1. ordered Cd₀.₇₅Hg₀.₂₅S₀.₇₅Se₀.₂₅ (P4/mmm): r2SCAN reflectance (589 nm) 28.75 %, RI at 589 nm 3.285, RI at 193 nm 1.435, k (193 nm) 1.783
2. Sn2WMoS8 (P3m1): rev-vdW-DF2 reflectance (589 nm) 42.04 %, RI at 589 nm 4.223, k (589 nm) 1.366, RI at 193 nm 2.034, k (193 nm) 2.583
3. NiAg₂Cu₃Sn₆ (P3m1): PBEsol reflectance (589 nm) 75.26 %, RI at 589 nm 2.233, k (589 nm) 5.064, RI at 193 nm 0.787, k (193 nm) 1.977
4. MoBO₄ (I4̄): r2SCAN reflectance (589 nm) 12.73 %, RI at 589 nm 2.109, k (589 nm) 0.001, RI at 193 nm 2.319, k (193 nm) 1.305
5. ordered Sn₀.₅Si₂.₅C (Pmm2): r2SCAN reflectance (589 nm) 57.09 %, RI at 589 nm 3.636, k (589 nm) 3.522, RI at 193 nm 1.043, k (193 nm) 2.612
6. MoSn₂S₂Se₄ (P3m1), P = 3 GPa: mBEEF reflectance (589 nm) 28.05 %, RI at 589 nm 3.134, k (589 nm) 0.578, RI at 193 nm 2.182, k (193 nm) 2.324
7. Ir₃Ag₄Cu (P2/m), in the unit cell of Co₃Ag₄Cu: r2SCAN reflectance (589 nm) 70.01 %, RI at 589 nm 2.292, k (589 nm) 4.442, RI at 193 nm 1.205, k (193 nm) 1.637
8. NiPt₃Si₈ (Pm3̄m): PBEsol reflectance (589 nm) 44.53 %, k (193 nm) 2.255
9. VMo₂Si₂C₅ (P3m1): r2SCAN reflectance (589 nm) 40.93 %, RI at 589 nm 2.328, k (589 nm) 2.165, RI at 193 nm 1.865, k (193 nm) 1.875
10. ZrAg5 (P4/mmm): PBEsol reflectance (589 nm) 73.82 %, RI at 589 nm 1.403, k (589 nm) 3.957, k (193 nm) 1.522
11. CaRhP (P4₂/mmc): PBEsol (remark: doubtful) reflectance (589 nm) 53.20 %, RI at 589 nm 1.384, k (589 nm) 2.479
12. Pd₇AuIn₄ (P6̄m2), in the unit cell of Ni₇AuIn₄: PBEsol reflectance (589 nm) 66.62 %, RI at 589 nm 1.535, k (589 nm) 3.459, RI at 193 nm 1.804, k (193 nm) 1.408
13. In₃B₃N₄As₂ (Amm2), in the unit cell of Ga₃B₃N₄As₂: rev-vdW-DF2 (remark: doubtful: the result may have an error that comes from the set-up or the analysis) reflectance (589 nm) 18.40 %, RI at 589 nm 2.422, k (589 nm) 0.403
14. RuB (P-6m2), at 6 GPa: r2SCAN reflectance (589 nm) 42.97 %, RI at 589 nm 3.374, k (589 nm) 2.129, RI at 193 nm 2.438, k (193 nm) 2.078
15. Ag₆ZnGa (P6̄m2), P = 9 GPa: PBEsol reflectance (589 nm) 82.23 %, RI at 589 nm 0.891, k (589 nm) 4.060, k (193 nm) 1.553
16. W2C (P-31m), +2% biaxial strain in the (11-20) plane, other dimensions held: r2SCAN reflectance (589 nm) 51.53 %, RI at 589 nm 3.451, k (589 nm) 2.944, RI at 193 nm 2.245, k (193 nm) 2.213
17. SrO₄ (C2/c), [100]–[010] shear strain: +3.6%: PBEsol reflectance (589 nm) 81.83 %, RI at 589 nm 0.059, k (589 nm) 0.418, RI at 193 nm 1.686, k (193 nm) 0.362
18. UPd2Si2 (I4/mmm): PBEsol reflectance (589 nm) 52.97 %, RI at 589 nm 2.430, k (589 nm) 2.984, RI at 193 nm 1.996, k (193 nm) 2.203
19. B19 TiPt (Pmma): WC reflectance (589 nm) 48.83 %, RI at 589 nm 3.428, k (589 nm) 2.681, RI at 193 nm 1.498, k (193 nm) 2.482
20. V5Ir (Cmmm), at 8 GPa: r2SCAN reflectance (589 nm) 62.90 %, RI at 193 nm 1.070
21. HfZr2Pd4As4 (Pm): v2-sregTM reflectance (589 nm) 51.65 %, RI at 589 nm 3.695, k (589 nm) 2.920, RI at 193 nm 1.910, k (193 nm) 1.989
22. Ti₄N₃ (I4/mmm): r2SCAN reflectance (589 nm) 56.37 %, RI at 589 nm 2.576, k (589 nm) 3.290, RI at 193 nm 2.022, k (193 nm) 1.727
23. TaCoNi₂ (Amm2), under biaxial strain of +3% in the (001) plane: SCAN reflectance (589 nm) 59.71 %, RI at 589 nm 4.716, k (589 nm) 3.762, RI at 193 nm 1.230, k (193 nm) 2.470
24. W₂Mn₃Co (R3̄m): PBEsol reflectance (589 nm) 64.56 %, RI at 589 nm 3.173, k (589 nm) 4.289, RI at 193 nm 1.039, k (193 nm) 2.701